When cesium rubidium potassium chloride (Cs3RbK4Cl8) in R-3m is calculated with r2SCAN+rVV10 shifted to the HSE06 gap, the threshold energy for direct absorption of 1 per micrometer is 6.36 eV, the calculated energy difference ΔE (absorption onset minus band gap) is 0.04 eV, the threshold energy for direct absorption of 10 per micrometer is 7.02 eV, the direct-transition absorption coefficient α(589 nm) is 0.00 per μm and the ideal solar cell efficiency for a 0.5 μm thick absorber with direct absorption only is 0.0 %.
When CrNa3O8P2 in C2/m is calculated with r2SCAN+U shifted to the HSE06 gap, the threshold energy for direct absorption of 1 per micrometer is 5.23 eV, the calculated energy difference ΔE (absorption onset minus band gap) is 0.26 eV, the threshold energy for direct absorption of 10 per micrometer is 5.78 eV, the direct-transition absorption coefficient α(589 nm) is 0.00 per μm and the ideal solar cell efficiency for a 0.5 μm thick absorber with direct absorption only is 0.0 %.
When CaNb2O6 in C2/m is calculated with r2SCAN shifted to the HSE06 gap, the threshold energy for direct absorption of 1 per micrometer is 5.64 eV, the calculated energy difference ΔE (absorption onset minus band gap) is 0.36 eV, the threshold energy for direct absorption of 10 per micrometer is 5.91 eV, the direct-transition absorption coefficient α(589 nm) is 0.00 per μm and the ideal solar cell efficiency for a 0.5 μm thick absorber with direct absorption only is 0.0 %.
When rubidium hexafluoroniobate (RbNbF6) in R-3 is calculated with r2SCAN shifted to the HSE06 gap, the threshold energy for direct absorption of 1 per micrometer is 7.68 eV, the calculated energy difference ΔE (absorption onset minus band gap) is 0.06 eV, the threshold energy for direct absorption of 10 per micrometer is 7.90 eV, the direct-transition absorption coefficient α(589 nm) is 0.00 per μm and the ideal solar cell efficiency for a 0.5 μm thick absorber with direct absorption only is 0.0 %.
We ran r2SCAN shifted to the HSE06 gap on ferroelectric lead bismuth niobate and found that its threshold energy for direct absorption of 1 per micrometer is 4.17 eV, its calculated energy difference ΔE (absorption onset minus band gap) is 0.72 eV, its threshold energy for direct absorption of 10 per micrometer is 4.66 eV, its direct-transition absorption coefficient α(589 nm) is 0.00 per μm and its ideal solar cell efficiency for a 0.5 μm thick absorber with direct absorption only is 0.0 %.
When magnesium cobalt fluoride (MgCoF4) in I-42m is calculated with r2SCAN+U shifted to the HSE06 gap, the threshold energy for direct absorption of 1 per micrometer is 5.55 eV, the calculated energy difference ΔE (absorption onset minus band gap) is 0.05 eV, the threshold energy for direct absorption of 10 per micrometer is 6.56 eV, the direct-transition absorption coefficient α(589 nm) is 0.00 per μm and the ideal solar cell efficiency for a 0.5 μm thick absorber with direct absorption only is 0.0 %.
When Ba3Lu2O5Se in P4/mmm is calculated with r2SCAN shifted to the HSE06 gap, the threshold energy for direct absorption of 1 per micrometer is 4.23 eV, the calculated energy difference ΔE (absorption onset minus band gap) is 0.57 eV, the threshold energy for direct absorption of 10 per micrometer is 4.92 eV, the direct-transition absorption coefficient α(589 nm) is 0.00 per μm and the ideal solar cell efficiency for a 0.5 μm thick absorber with direct absorption only is 0.0 %.
We ran r2SCAN+U shifted to the HSE06 gap on nickel oxalate (NiC2O4) in P21/c and found that its threshold energy for direct absorption of 1 per micrometer is 5.18 eV, its calculated energy difference ΔE (absorption onset minus band gap) is 0.13 eV, its threshold energy for direct absorption of 10 per micrometer is 5.28 eV, its direct-transition absorption coefficient α(589 nm) is 0.00 per μm and its ideal solar cell efficiency for a 0.5 μm thick absorber with direct absorption only is 0.0 %.
We ran r2SCAN+rVV10 shifted to the HSE06 gap on potassium gallium chloride (KGaCl3) in P21/c and found that its threshold energy for direct absorption of 1 per micrometer is 5.33 eV, its calculated energy difference ΔE (absorption onset minus band gap) is 0.07 eV, its threshold energy for direct absorption of 10 per micrometer is 5.33 eV, its direct-transition absorption coefficient α(589 nm) is 0.00 per μm and its ideal solar cell efficiency for a 0.5 μm thick absorber with direct absorption only is 0.0 %.
When cesium barium cadmium sulfide (Cs2BaCd2S4) in C2/m is calculated with r2SCAN+rVV10 shifted to the HSE06 gap, the threshold energy for direct absorption of 1 per micrometer is 2.93 eV, the calculated energy difference ΔE (absorption onset minus band gap) is 0.08 eV, the threshold energy for direct absorption of 10 per micrometer is 4.06 eV, the direct-transition absorption coefficient α(589 nm) is 0.00 per μm and the ideal solar cell efficiency for a 0.5 μm thick absorber with direct absorption only is 5.0 %.
When CaPbSn2Cl8 in P-1 is calculated with r2SCAN shifted to the HSE06 gap+SOC, the threshold energy for direct absorption of 1 per micrometer is 3.55 eV, the calculated energy difference ΔE (absorption onset minus band gap) is 0.01 eV, the threshold energy for direct absorption of 10 per micrometer is 3.67 eV, the direct-transition absorption coefficient α(589 nm) is 0.00 per μm and the ideal solar cell efficiency for a 0.5 μm thick absorber with direct absorption only is 1.1 %.
We ran r2SCAN shifted to the HSE06 gap on barium magnesium tantalum oxide (Ba4MgTa10O30) in Imm2 and found that its threshold energy for direct absorption of 1 per micrometer is 4.65 eV, its calculated energy difference ΔE (absorption onset minus band gap) is 0.57 eV, its threshold energy for direct absorption of 10 per micrometer is 4.95 eV, its direct-transition absorption coefficient α(589 nm) is 0.00 per μm and its ideal solar cell efficiency for a 0.5 μm thick absorber with direct absorption only is 0.0 %.
When At2ClK3 in P-3m1 is calculated with r2SCAN shifted to the HSE06 gap+SOC, the threshold energy for direct absorption of 1 per micrometer is 3.25 eV, the calculated energy difference ΔE (absorption onset minus band gap) is 0.12 eV, the threshold energy for direct absorption of 10 per micrometer is 4.80 eV, the direct-transition absorption coefficient α(589 nm) is 0.00 per μm and the ideal solar cell efficiency for a 0.5 μm thick absorber with direct absorption only is 2.5 %.
We ran r2SCAN shifted to the HSE06 gap on Sr2BiAuO6 in C2/m and found that its threshold energy for direct absorption of 1 per micrometer is 3.43 eV, its calculated energy difference ΔE (absorption onset minus band gap) is 0.48 eV, its threshold energy for direct absorption of 10 per micrometer is 3.94 eV, its direct-transition absorption coefficient α(589 nm) is 0.00 per μm and its ideal solar cell efficiency for a 0.5 μm thick absorber with direct absorption only is 1.8 %.
We ran r2SCAN shifted to the HSE06 gap on francium sodium aluminum fluoride (Fr2NaAl3F12) in R-3m and found that its threshold energy for direct absorption of 1 per micrometer is 9.25 eV, its calculated energy difference ΔE (absorption onset minus band gap) is 0.17 eV, its threshold energy for direct absorption of 10 per micrometer is 10.19 eV, its direct-transition absorption coefficient α(589 nm) is 0.00 per μm and its ideal solar cell efficiency for a 0.5 μm thick absorber with direct absorption only is 0.0 %.
We ran r2SCAN shifted to the HSE06 gap on BCl2H4KZn in P21/m and found that its threshold energy for direct absorption of 1 per micrometer is 6.53 eV, its calculated energy difference ΔE (absorption onset minus band gap) is 0.05 eV, its threshold energy for direct absorption of 10 per micrometer is 6.89 eV, its direct-transition absorption coefficient α(589 nm) is 0.00 per μm and its ideal solar cell efficiency for a 0.5 μm thick absorber with direct absorption only is 0.0 %.